- RbMn4AsSe3 (space group Amm2, No. 38): the learned potential PET-OMATPES (at r2SCAN+rVV10's structures) MLIP formation energy -0.805 eV per atom, MLIP-predicted E(compound) − E(mixture of competing compositions) 129 meV/atom, residual pressure from a machine-learned potential at the DFT-optimized cell 3.9 GPa
- Cs2TcNCl5 (space group I4mm, No. 107): the learned potential PET-OMATPES (at r2SCAN+rVV10's structures) MLIP formation energy -1.404 eV per atom, E − E(mixture or other trial) by ML potential 131 meV/atom, residual pressure from a machine-learned potential at the DFT-optimized cell 0.7 GPa
- Y2Pt3Ge (space group P63/mmc, No. 194): the learned potential PET-MAD (at r2SCAN's structures) MLIP formation energy -1.109 eV per atom, E − E(mixture or other trial) by ML potential 120 meV/atom, residual pressure from a machine-learned potential at the DFT-optimized cell -0.1 GPa